DFT results

1. monoclinic La4 O9 Sc2 (space group Cm): HSE12s atomic volume 15.9 Å³ per atom